DFT results

| Crystal | Symmetry | Functional | Result |
|---|---|---|---|
| CaB2O4 | Pbcn | HSE | calculated band gap 7.03 eV |
| CaPdP | P-6m2 | r2SCAN, for the best-conducting or the mean polarisation | photon energy at which transitions between bands give an ε2 of 1 for the best-conducting or the mean polarisation 0.64 eV; energy of the lowest plasmon for the best-conducting or the mean polarisation 3.75 eV |
| NaCu<sub>2</sub>S<sub>2</sub> | No. 166 | r2SCAN+rVV10 | density 4.03 g/cm³; energy above competing phases 66 meV/atom; cohesive energy 3.68 eV/atom; states at Fermi level 0.30 per eV per atom |
| FeNb<sub>3</sub>N<sub>3</sub> | No. 51 | r²SCAN | density 7.72 g/cm³; energy above competing phases 337 meV/atom; cohesive energy 6.29 eV/atom; states at Fermi level 0.41 per eV per atom |